Calculations on the reaction RuO3* → RuO2* + O* on Ru(0001) precovered with 3.9 C per nm² (1.02 nm² cell) with harmonic transition-state theory on rev-vdW-DF2 (remark: this method missed its lab check on clean surfaces' barriers; the search may have missed a lower arrangement of the layer; any barrier to entering the layer is left out) yield a log10 of the reactive sticking probability at 300 °C, assuming no blocking by the layer of 0.0.

With RPBE ΔSCF on r2SCAN+rVV10 geometries, we obtain for a C atom (bonded to 3 H and Si; one of 3 alike) of intact adsorbed SiHMe3 on clean NiSi(010) slab (Miller indices referred to the Pnma cell with b shortest) (coverage 0.89 × 10¹⁴ cm⁻²) (remark: its lab check passed, but had no case like this; the thin slab distorts; the surface is metastable, as it has a lower form; the hole is probably overscreened in this small cell) a C 1s binding energy (referenced to the Fermi level, calibrated to one measured line) of 284.57 eV.

With PBEsol, we obtain for AlN (space group P6₃mc, No. 186) (B4 structure, tensile axis ∥ [101̄0], uniaxial stress state) a true tensile stress σ at ε = 13.8% of 36.4 GPa and a true tensile stress σ at ε = 14.4% of 36.5 GPa.

With scalar-relativistic LDA, we obtain for an isolated system of one neutral aluminum atom and one neutral osmium atom (lowest-lying state found, measured from the free-atom dissociation limit) (remark: not checked against measurements) an energy relative to the separated atoms at R = 0.6 Å of 774.8 eV, an energy relative to the separated atoms at R = 0.7 Å of 455.1 eV and an energy relative to the separated atoms at R = 0.8 Å of 279.6 eV.

Calculations on the Ru_5 cluster on α-cristobalite SiO₂(101) (4.9 NH₂/nm²) (best structure from the search, no reaction with the substrate) with PBEsol (remark: the same calculation in r2SCAN+rVV10 missed its lab check; may include a change of the surface itself; rests on an intact structure that is metastable against reacting with the surface; a cluster changed between flat and heaped in this method; the surface is metastable, as it has a lower form) yield a splitting energy into 3-atom + 2-atom adsorbed clusters of 4.79 eV.

With r2SCAN+rVV10, we obtain for the reaction HfCp2Me2 → Hf(C5H5)2Me* + Me* (HfCp2Me2 = bis(cyclopentadienyl)dimethylhafnium) at a full inhibitor layer of trimethoxy(propyl)silane (bound by Si(nPr)(OMe)3 → SiC5H13O2* + CH2O* + ½ H2; 2.0 per nm²) on clean W(110) (lateral cell area: 1.48 nm²) (remark: not checked against measurements; an unconfirmed saddle; the inhibitors move aside, over an unknown barrier) an ETS − E(separated reactants) of 1.02 eV, an activation barrier from the adsorbed state of 1.83 eV and a transition-state energy difference between the inhibited and uninhibited surfaces (inhibited − uninhibited, each at its best site) of 3.43 eV.

With PBEsol, we obtain for O_{P} in zinc-blende BP (space group F4̄3m, No. 216) (q = +1) a smallest eigenvalue of the on-site force-constant matrix of O of 8.3 eV/Å², an on-site IFC of O (intermediate axis) of 13.8 eV/Å² and an on-site spring constant k_max of oxygen in the direction of greatest stiffness of 13.8 eV/Å².

With optB88-vdW//rev-vdW-DF2, we obtain for *SiIN(CH₃)₂ → *SiN(CH₃)₂ + *I on t-WSi₂(112) (tetragonal phase, Si-terminated) (remark: not checked against measurements) a reaction energy for separately adsorbed reactants and products of -0.15 eV.

With r²SCAN, we obtain for an O atom (bonded to 4 Zn at 1.95 to 2.09 Å) in amorphous Ga-Zn oxide (Ga:Zn = 1:2) (defect-free, quenched sample 2) (remark: such values missed their lab check; a learned potential made the glass) an electric quadrupole coupling constant C_Q of the O-17 nucleus of -1.84 MHz and an asymmetry parameter η of the electric field gradient tensor of 0.49.

Calculations on the gas-phase abstraction Ru(C2H5)Cp(CO)2 + OH → Ru(C2H4)Cp(CO)2 + H2O with ωB97M-V//ωB97X-D3(BJ) yield a κ_Eck at 100 °C for the highest-lying TS of 1, a κ_Eck at 200 °C for the highest-lying TS of 1, a κ_Eck at 300 °C for the highest-lying TS of 1 and a κ_Eck at 400 °C for the highest-lying TS of 1.

With ωB97M-V//r2SCAN+rVV10, we obtain for the reaction Zn* + 2 F* + HBr(g) → Zn vacancy + ZnFBr(g) + HF(g) at a top Zn atom (originally bonded to 5 F) on ZnF₂ surface with (110) orientation (lateral cell area of 1.65 nm²) (remark: r2SCAN+rVV10 missed its lab check on which materials etch) an overall ΔE per removed atom of 2.99 eV.

Calculations on an O atom (bonded to 4 In; 3.53 Å from the defect) at an O vacancy (charge 0; the missing O was bonded to 2 In and 2 Zn; nearest metals Zn at 1.7 Å, Zn at 1.8 Å, In at 2.4 Å, In at 2.7 Å and Zn at 2.7 Å) in amorphous indium gallium zinc oxide with an atomic ratio of In:Ga:Zn = 5:1:3 with r²SCAN (remark: not checked against measurements; a learned potential made the glass; with the core hole its sign may differ) yield an initial-state oxygen 1s core-electron binding energy minus its mean value in the film without defects of -0.01 eV and a defect-induced initial-state shift in the O 1s binding energy of the same atom of 0.02 eV.

With transition-state theory on rev-vdW-DF2//r2SCAN+rVV10 (no better than guessing on published processes), we obtain for the initial uptake of MoO2Cl2 after the inhibitor bis(dimethylamino)dimethylsilane (100 Pa; a full layer wherever it stays) on bare Mo(110) vs. β-Si₃N₄(0001), σ(OH) = 6.0 nm⁻², σ(NH) = 6.0 nm⁻² (gas-phase precursor at a pressure of 10 Pa) (remark: this method missed its lab check on sticking probabilities; first steps on ideal surfaces, not a film's selectivity; the slab has a lower form; this approach missed its lab check on selectivity; uptake on Mo(110) is rough; uptake on hydroxylated Si3N4 may be too high) a log10(rate on Mo(110) / rate on hydroxylated Si₃N₄) at 550 °C of 12.8.

Calculations on the gas-phase reaction SnH3(NEt2) → SnH3 + NEt2 with CCSD(T)//PBE0-D3(BJ) (remark: not checked against measurements) yield a ΔH_diss(298 K) of the bond of 254.7 kJ/mol.

With r²SCAN, we obtain for an In atom (bonded to 6 O; 3.71 Å from the defect) at an O vacancy (charge +2; the missing O was bonded to 3 In; nearest metals In at 2.1 Å, In at 2.3 Å, In at 2.5 Å, In at 2.9 Å and In at 3.4 Å) in amorphous indium gallium zinc oxide with an atomic ratio of In:Ga:Zn = 10:1:1 (remark: such values missed their lab check, which had only other elements; a learned potential made the glass) a ¹¹⁵In nuclear quadrupole coupling constant (C_Q) of 136 MHz and an asymmetry parameter η of the electric field gradient tensor of 0.50.

With ωB97M-V/C-PCM//B3LYP-D4, we obtain for the oxidation of the Si-Si bond in the silicon cluster model Si(OH)₃-SiH₃ by aqueous H₂O₂/HF (1 mol dm⁻³ preassociated etchant, 3 further water molecules treated explicitly, oxidation in more than one elementary step) (remark: this method missed its lab check) a G(reactant complex) − G(separated reactants) at 25 °C of 13.9 kJ/mol, a ΔG at 25 °C from the separated reactants to the first transition state (Si–O bond formation with hydrogen transfer) of 73.2 kJ/mol, a relative Gibbs energy of the intermediate adduct (25 °C, separated reactants taken as zero) of 65.7 kJ/mol, a Gibbs free energy of TS2 (Si–O bond formation, Si–Si and O–O bond cleavage, 2 H transfers) relative to the separated reactants at 25 °C of 98.6 kJ/mol and a Gibbs energy ΔG of the post-reactive complex relative to the reactants at infinite separation (25 °C) of -546.8 kJ/mol.

With r2SCAN+rVV10, we obtain for the etch step Cl2(g) → Cl (held as an anion, near the surface but with no covalent bond to it) + Cl (on its neighbour Si and a further Si), with the surface's Si-Si parted (the first reaction of Cl2 near the Si-Si back bond of (*Si)3SiCl) on Si(111) with every top Si atom bearing a single Cl (lateral cell area of 1.15 nm²) a ΔZPE of activation from the adsorbed state of -0.01 eV, a ZPE(TS) − ZPE(separated reactants) of 0.00 eV, a zero-point energy contribution to the adsorption energy prior to reaction of 0.01 eV and a ZPE(product) − ZPE(separated reactants) of 0.02 eV.

Calculations on the appearance of O⁺ from gaseous RuO₃F under electron impact (co-products: RuO₂F + 2 e⁻) with r2SCAN-D4//ωB97X-D3(BJ) (remark: not checked against measurements) yield an Eth (thermochemical, 0 K) of 17.54 eV.

With HSE06 + Boltzmann transport with a constant mean free path, we obtain for La3Nb2N6 (space group I4/mmm) (r2SCAN structure) (remark: the same calculation in r2SCAN missed its lab check; so anisotropic that a polycrystal's value can lie far from the mean; numerically unsure, as it hardly conducts in one direction) a 295 K ordinary Hall coeff. (low field, B along a, − for electrons, + for holes) of -6.15 ×10⁻¹⁰ m³/C, an initial slope dρ_H/dB of the ordinary Hall resistivity at 295 K for B ∥ c (negative if electron-like) of -11.5 ×10⁻¹⁰ m³/C and a direction-averaged initial slope dρ_H/dB of the ordinary Hall resistivity at 295 K (negative if electron-like) of -7.92 ×10⁻¹⁰ m³/C.

With ωB97X-D3(BJ), we obtain for gaseous TaCl2(OH) (name: dichloro(hydroxo)tantalum) (remark: a ground state's spin is unsure) a central atom–ligand distance d(Ta–Cl) of 2.272 Å, a Ta–O distance of 1.838 Å, an angle between two Ta–Cl bonds of 120 ° and a Cl–Ta–O angle of 120 °.

Calculations on MoO₂F(a) → MoOF(a) + O(a) on the Mo(321) facet with harmonic transition-state theory on rev-vdW-DF2 (remark: this method missed its lab check on barriers) yield a log10 of the forward rate constant in s⁻¹ at 200 °C of 6.1, a log10 of the forward rate constant in s⁻¹ at 300 °C of 7.4, a log10 of the forward rate constant in s⁻¹ at 400 °C of 8.3 and a log10 of the backward rate constant in site⁻¹ s⁻¹ at 300 °C and unit coverages of 4.1.

With B2GP-PLYP-D3(BJ)//ωB97X-D3(BJ), we obtain for the gas-phase ion-pair formation e⁻ + SiH(OMe)2 → Si(OMe)2⁺ + H⁻ + e⁻ (remark: not checked against measurements) an Eth (thermochemical, 0 K) of 9.61 eV.

With PBEsol (partly with r2SCAN force constants) + T-matrix, we obtain for As on P's site in zinc-blende AlP (space group F-43m) (neutral) (remark: not checked against measurements) a phonon-scattering resonance frequency f_res of 2.8 THz.

Calculations on cyclo[CH₂CH₂CH₂CH₂CH₂] adsorbed on silicon-terminated C54-TiSi₂(111) with r2SCAN+rVV10//rev-vdW-DF2 (remark: the same calculation in rev-vdW-DF2 missed its lab check) yield an E_ads (negative if bound) of -0.41 eV and an E_form using CH₄ gas and H₂ gas as references of 3.52 eV.